Computed values

formula & system & functional & remark & d_TS(Si-H), breaking bond [angstrom] & absolute value of the transition-state imaginary frequency, frozen slab [cm-1] & Bader charge on the adsorbate in the transition state (net) [e] & ZPE correction to E_a,fwd [eV] \\
\hline
the reaction SiH2Cl2* → SiHCl2* + H* on Si-terminated tetragonal WSi2(112) precovered with 8.0 Cl per nm² & 1.24 nm² cell & rev-vdW-DF2 & the layer has a lower arrangement that the search missed; the surface itself rearranges; counts from the reactant's rearranged layer; the top may be too high, as its layer is in a higher form than the reactant's; may include a further rebuilding of the surface & 1.85 & 136 & -0.32 & -0.05 \\